1. Co3Si [P63/mmc], +1% uniaxial strain along [0001]: GFN1-xTB (tight binding) strain-induced change in total energy 1.186 meV per atom, axial stress under uniaxial loading (tensile positive) 3.003 GPa